First-principles data

| Crystal | Space group | Case | Functional | Remark | Result |
|---|---|---|---|---|---|
| Al1 Ge1 Hf1 | Cmcm | +1.5% (001) biaxial strain | LAK | - | density of states within about 0.2 eV of the Fermi level 0.384 states/eV per atom; energy relative to the unstrained cell 4.101 meV/atom; mean in-plane stress, positive in tension 2.446 GPa |
| As1 Sb5 | Cm | -2.4% (001) biaxial strain | MS-B86bl | - | density of states within about 0.2 eV of the Fermi level 0.132 states/eV per atom |
| Fe4 Ta1 V1 | F4̄3m | - | LDA (VWN) | doubtful | density of states within about 0.2 eV of the Fermi level 1.619 states/eV per atom; spin polarisation near the Fermi level -13.68 %; largest spin moment on one atom 1.393 μB |
| Co1 Ge1 Ni3 Pt1 | P3m1 | - | DFT-r2SCAN | - | density of states within about 0.2 eV of the Fermi level 0.710 states/eV per atom; spin polarisation near the Fermi level -42.48 %; largest spin moment on one atom 1.535 μB |
| Pb1 Se4 Sn1 Zn2 | Pmmm | keeping the PbZn₂SnS₄ lattice | DFT-r2SCAN | - | density of states within about 0.2 eV of the Fermi level 0.183 states/eV per atom |
| B3 In1 N1 P3 | Pm | - | optB88-vdW | - | density of states within about 0.2 eV of the Fermi level 0.204 states/eV per atom |
| Co1 Mo5 Nb2 | Pmmm | - | HISS | - | density of states within about 0.2 eV of the Fermi level 0.361 states/eV per atom; spin polarisation near the Fermi level 7.59 %; largest spin moment on one atom 1.919 μB |
| Mo4 Ti5 | P3̄m1 | - | DFT-r2SCAN | - | density of states within about 0.2 eV of the Fermi level 1.084 states/eV per atom |
| In2 N1 Sc6 | Fm3̄m | +3% (111) biaxial strain | DFT-r2SCAN | - | density of states within about 0.2 eV of the Fermi level 1.018 states/eV per atom; energy relative to the unstrained cell 19.57 meV/atom; mean in-plane stress, positive in tension 4.987 GPa |
| Mo2 Ta2 W3 | R3̄m | +1% (0001) biaxial strain | r2SCAN+SOC | - | density of states within about 0.2 eV of the Fermi level 0.383 states/eV per atom |
| CuAg2O | C2/m | - | DFT (LDA) | - | density of states within about 0.2 eV of the Fermi level 0.269 states/eV per atom |
| Cs2 F5 Na1 Nb1 O1 | I4mm | -1% uniaxial strain parallel to [110] | TM | - | density of states within about 0.2 eV of the Fermi level 0.544 states/eV per atom |
| Pd5 Se1 Y1 | P4/mmm | +3% axial strain along [001] at fixed cross-section | DFT-PBEsol | - | density of states within about 0.2 eV of the Fermi level 0.460 states/eV per atom; energy relative to the unstrained cell 7.884 meV/atom; uniaxial stress, positive in tension 5.074 GPa |
| Ce2 H2 S1 Te1 | P3̄m1 | - | DFT (LDA) | - | density of states within about 0.2 eV of the Fermi level 2.291 states/eV per atom; spin polarisation near the Fermi level 82.08 %; largest spin moment on one atom 0.838 μB |
| La2CuAu3Sn4 | P-4m2 | +1.6% biaxial strain in the (110) plane | DFT-PBEsol | - | density of states within about 0.2 eV of the Fermi level 0.411 states/eV per atom; energy relative to the unstrained cell 4.679 meV/atom; mean in-plane stress, positive in tension 2.072 GPa |
| YAgAl | P63/mmc | - | DFT (LDA) | doubtful: the average over energy may be far from the value at the Fermi level itself, and can even change the other way | density of states within about 0.2 eV of the Fermi level 0.673 states/eV per atom |
| Mg1 P1 Pt5 | P4/mmm | - | DFT-PBEsol | - | density of states within about 0.2 eV of the Fermi level 0.429 states/eV per atom |
| As1 Cd1 P1 | C2 | under an applied pressure of 1.5 GPa | DFT-HSE06 | - | density of states within about 0.2 eV of the Fermi level 0.239 states/eV per atom |
| Mo3 V1 | Fm3̄m | - | HISS | - | density of states within about 0.2 eV of the Fermi level 0.362 states/eV per atom; mean Fermi velocity 8.518 10⁵ m/s |
| Ge1 V8 | I4/mmm | keeping the Mn₈Ge lattice | r2SCAN+rVV10 | - | density of states within about 0.2 eV of the Fermi level 0.978 states/eV per atom |
| Bi1 Fr3 | P6₃/mmc | - | DFT-PBEsol | - | density of states within about 0.2 eV of the Fermi level 0.569 states/eV per atom |
| Al4 Ga1 Pt1 | P4/mmm | keeping the PtAl₄Si lattice | DFT-r2SCAN | - | density of states within about 0.2 eV of the Fermi level 0.265 states/eV per atom |
| Mo1 Re1 S6 Sn1 | P3m1 | - | rev-vdW-DF2 | - | density of states within about 0.2 eV of the Fermi level 0.478 states/eV per atom; spin polarisation near the Fermi level 47.43 %; largest spin moment on one atom 0.642 μB |
| Co3 Fe1 Ni2 Pt2 | P4̄m2 | under an applied pressure of 4 GPa | HISS | - | density of states within about 0.2 eV of the Fermi level 0.233 states/eV per atom; spin polarisation near the Fermi level -26.88 %; largest spin moment on one atom 3.518 μB |